Relaxed structures from a DFT study of these cases:
- an O vacancy with added H near the interface of amorphous ZrO2 on amorphous Al2O3
- an O vacancy near the interface of amorphous ZrO2 on amorphous Al2O3

They can include metastable forms and reference structures, such as a clean host or a free molecule. Learned potentials proposed many of the starting structures, and made any amorphous part.

A periodic cell (Al52O158Zr40), relaxed in r2SCAN:
250
Lattice="11 0 0 0 11 0 0 0 23.5601" pbc="T T T"
Al 3.451 7.087 0.019
O 0.718 4.506 0.169
Zr 0.027 6.549 0.223
Zr 4.639 2.231 0.414
Zr 1.087 9.451 0.37
O 2.305 0.126 0.529
O 9.592 3.122 0.545
O 3.8 5.365 0.536
O 7.026 7.226 0.534
Zr 8.123 1.781 0.776
Zr 8.009 8.895 1.043
O 10.021 8.243 1.052
Zr 4.477 9.974 1.077
O 8.594 10.909 1.35
O 1.483 7.582 1.495
O 4.342 7.709 1.471
O 0.848 1.935 1.622
O 7.44 4.98 1.585
O 6.292 9.789 1.764
Zr 5.388 5.734 1.936
O 4.313 1.005 1.972
O 5.021 3.617 1.989
O 10.231 5.807 2.127
Zr 0.021 3.773 2.184
O 0.667 9.909 2.335
O 6.904 1.557 2.437
Zr 2.069 0.576 2.694
O 3.278 9.797 2.751
Zr 10.711 8.078 3.037
O 8.509 8.926 3.102
O 1.574 4.22 3.262
Zr 3.002 7.842 3.307
Zr 8.35 5.351 3.381
O 6.644 6.686 3.391
Zr 7.492 10.807 3.441
O 3.934 6.074 3.45
Zr 5.238 2.314 3.552
O 9.523 3.605 3.573
O 9.194 0.776 4.041
O 3.283 1.628 4.011
O 6.977 3.881 4.108
O 1.309 7.036 4.065
O 1.042 0.752 4.429
O 9.464 6.965 4.363
O 6.079 9.536 4.4
O 4.431 3.853 4.62
Zr 2.68 4.883 4.752
Zr 7.515 7.982 4.848
O 6.674 1.336 4.945
O 10.932 8.969 4.927
Zr 8.44 2.476 5
O 3.552 8.322 5.345
Zr 10.46 10.86 5.451
O 7.632 5.963 5.581
O 8.46 9.813 5.563
Zr 5.931 4.732 5.798
Zr 2.486 1.386 5.853
O 1.928 3.324 5.993
Zr 10.935 7.086 6.042
O 4.352 0.584 6.141
Zr 4.955 9.661 6.153
O 9.998 1.901 6.256
O 10.25 5.089 6.282
O 1.662 5.881 6.331
O 4.221 5.811 6.455
O 7.606 3.476 6.627
O 6.603 8.394 6.66
O 1.407 10.946 6.765
O 4.961 3.308 6.991
Zr 3.039 7.335 7.187
O 1.142 8.181 7.357
Zr 0.708 4.155 7.485
Zr 8.491 5.257 7.467
O 9.425 7.343 7.509
O 10.033 10.446 7.466
Zr 5.885 1.654 7.614
Zr 7.918 9.805 7.552
O 7.877 0.908 7.775
O 6.422 5.458 7.793
O 3.782 9.095 7.929
O 5.91 10.498 7.886
Zr 9.76 1.537 8.322
O 0.871 2.249 8.408
O 9.734 3.725 8.442
Zr 0.9 9.954 8.454
Zr 4.809 4.647 8.635
O 4.065 1.287 8.663
O 2.726 4.143 8.686
O 0.524 5.798 8.749
O 3.473 6.653 9.164
O 5.971 2.928 9.305
O 8.573 9.197 9.399
O 8.585 5.75 9.475
Zr 4.37 10.337 9.617
O 2.264 10.844 9.575
O 10.688 0.196 9.69
Zr 2.436 2.021 9.738
Zr 9.788 7.345 9.701
O 8.957 2.03 10.161
Zr 1.886 5.622 10.176
O 0.65 8.37 10.155
O 5.853 8.638 10.201
O 5.11 5.307 10.529
O 6.098 0.119 10.585
Zr 9.156 4.029 10.565
O 1.935 3.804 10.923
Zr 4.65 7.261 10.949
O 10.68 5.801 11.122
O 3.485 9.103 11.129
Zr 7.496 9.646 11.099
O 3.819 1.281 11.211
Zr 5.789 2.139 11.221
O 8.727 7.774 11.408
Zr 10.294 0.94 11.49
O 7.446 4.06 11.511
O 1.354 1.517 11.649
O 2.778 6.654 11.884
Zr 1.557 8.899 11.94
O 10.359 3.082 11.973
O 8.426 0.198 12.056
O 4.79 3.48 12.207
Al 5.949 4.805 12.201
O 6.181 6.609 12.289
Al 1.088 3.289 12.356
O 0.028 10.116 12.379
Al 7.771 7.19 12.748
Al 2.877 1.264 12.779
Al 10.742 6.093 12.863
O 6.702 1.925 13.015
O 7.282 8.88 13.119
O 0.803 7.46 13.246
O 0.917 4.841 13.314
O 8.988 5.957 13.46
O 2.135 10.629 13.466
Al 8.24 1.26 13.581
O 4.356 0.635 13.687
O 2.192 2.756 13.664
O 10.063 0.985 13.77
Al 2.507 6.647 13.767
O 6.547 4.588 14.008
O 3.187 8.336 14.139
Al 0.38 10.772 14.157
Al 8.251 4.49 14.339
O 4.279 6.059 14.316
Al 5.722 1.468 14.415
O 8.733 2.84 14.436
Al 3.631 10.134 14.413
Al 6.932 9.606 14.681
O 7.193 0.339 14.764
Al 1.602 4.093 14.91
O 5.225 9.393 15.001
Al 4.655 7.69 15.059
Al 10.313 2.171 15.189
Al 5.618 5.364 15.259
O 1.987 5.844 15.33
O 6.481 7.025 15.255
O 0.864 1.147 15.353
O 10.683 9.678 15.371
O 10.875 3.871 15.554
O 5.204 2.341 15.787
O 8.122 9.056 15.855
O 8.364 5.186 16.016
O 3.288 10.894 16.002
O 2.428 3.238 16.245
Al 8.098 7.264 16.157
Al 2.322 1.413 16.251
O 9.912 7.06 16.312
O 9.518 1.219 16.455
Al 9.174 10.403 16.544
Al 10.968 8.47 16.648
Al 10.248 5.214 16.655
O 4.137 7.27 16.741
O 5.785 4.964 17.045
Al 2.288 6.32 17.03
O 1.542 7.976 17.348
Al 5.479 2.287 17.483
Al 4.194 10.437 17.458
Al 7.556 4.703 17.585
O 0.685 5.593 17.602
O 7.195 2.884 17.661
O 7.327 7.075 17.733
O 7.913 0.005 17.779
Al 8.464 1.671 17.759
O 10.239 9.686 17.8
Al 5.533 7.527 17.853
O 2.563 1.541 17.982
Al 2.53 3.41 18.019
O 5.441 9.259 17.951
O 5.316 0.647 18.082
O 9.534 4.42 18.142
O 3.125 5.208 18.173
O 2.812 10.087 18.489
O 4.364 3.183 18.636
Al 4.839 4.975 18.658
Al 6.648 10.343 18.799
Al 1.999 8.643 18.926
O 1.101 3.549 19.116
Al 0.108 5.062 19.244
O 9.139 2.032 19.32
O 7.55 5.124 19.331
O 5.246 6.606 19.314
Al 10.599 10.39 19.395
Al 2.57 0.543 19.535
Al 7.921 7.015 19.48
O 7.462 8.912 19.602
O 0.748 0.672 19.721
O 9.644 6.918 19.709
Al 8.759 3.823 19.783
O 0.57 9.005 19.877
O 2.951 7.928 20.205
O 1.024 6.244 20.267
O 6.66 0.382 20.358
Al 0.854 2.348 20.394
O 2.621 2.036 20.532
O 5.245 4.46 20.477
Al 3.88 3.229 20.623
O 9.376 10.745 20.57
Al 8.217 1.245 20.7
Al 10.912 7.576 20.666
O 10.214 4.195 20.751
O 3.656 10.658 20.802
O 7.739 2.994 20.986
Al 2.618 6.317 21.049
Al 5.707 6.101 21.143
O 7.2 7.051 21.172
Al 7.163 8.802 21.33
O 2.885 4.543 21.377
Al 3.882 8.9 21.401
Al 5.213 0.294 21.465
O 4.983 2.231 21.606
O 5.563 9.375 21.712
Al 6.323 3.469 21.813
O 4.305 6.944 21.917
O 0.382 2.414 22.123
Al 9.484 10.615 22.327
O 0.072 8.082 22.362
O 8.48 1.042 22.466
O 6.409 5.083 22.532
Al 10.311 3.86 22.586
O 8.327 9.299 22.569
O 1.971 6.391 22.768
O 9.402 5.52 22.951
O 0.044 10.938 23.038
O 3.1 8.878 23.095
O 5.097 0.339 23.241
Al 2.476 4.536 23.156
O 2.747 2.763 23.447
Al 1.25 1.516 23.456
O 6.564 2.713 23.458
Al 7.721 5.715 23.515
